Simulation summary

Bi₂O₃ (C2/m) | r²SCANh | net magnetic moment μ: 0.00 μB per atom
CaAl₃ (R3̄m) | r2SCAN | net magnetic moment μ: 0.00 μB per atom
Na₅NiO₄ (Pbca) | r2SCAN | net magnetic moment μ: 0.00 μB per atom
Tl2S5 (P212121) | r²SCAN+rVV10 | net magnetic moment μ: 0.00 μB per atom
La₉Sc₇O₂₄ (P1̄) | r2SCAN | net magnetic moment μ: 0.00 μB per atom
KSr3Ta4O12 (P4/mmm) | r2SCAN | net magnetic moment μ: 0.00 μB per atom
BiZrNbO₆ (Pna2₁) | HSEsol | net magnetic moment μ: 0.00 μB per atom
Rb₆BaSnNb₆O₂₁ (R3) | r2SCAN | net magnetic moment μ: 0.00 μB per atom
CaGa₂O₄ (Fd3̄m) | r2SCAN | net magnetic moment μ: 0.00 μB per atom
Ca₃Al₄ (Immm) | r2SCAN | net magnetic moment μ: 0.00 μB per atom
Au₂Cr₃Hf₄Si₃O₂₄ (P1) | r2SCAN | net magnetic moment μ: 0.00 μB per atom
Cs₂Te (P3̄m1) | HSE06+D3 | net magnetic moment μ: 0.00 μB per atom
In2NbS2 (P63/mmc) | vdW-DF-cx | net magnetic moment μ: 0.00 μB per atom
DyS₂ (P2₁/c) | r²SCAN+rVV10 (remark: 4f moments left out) | net magnetic moment μ: 0.00 μB per atom
Si₃N₄ (R3c) | r2SCAN | net magnetic moment μ: 0.00 μB per atom
half-Heusler HfIrSb (F-43m) | r²SCAN+rVV10 | net magnetic moment μ: 0.00 μB per atom